Simulation summary

[HSE06] ZnGa6SnN8 (P-42m): calculated band gap = 2.14 eV